DFT results

Crystal; Symmetry; Functional; Remark; Result
Hf4VSSe9; P3m1; PBEsol+DMFT; -; "max. long-lived d moment (PM state) 1.311 Bohr magnetons; max. instantaneous d moment 2.073 Bohr magnetons; mass enhancement m*/m 2.264"
Li2Ga3AlIn2; Immm; DFT (PBEsol); without LO-TO splitting; highest-frequency Γ mode without LO–TO splitting 329 cm-1